Calculated properties

PET-OMat-S (machine-learned potential) gives Fe$_4$PtNi in Pmmm, orthorhombic (remark: doubtful: it relaxed to a cell whose proportions differ from the given one's by over 8%) an E$_{form}$ of -0.03 eV per atom. PET-OMAD-S (machine-learned potential) gives La$_5$YBi$_2$Te$_4$ in C2, monoclinic an E$_{form}$ of -1.27 eV per atom.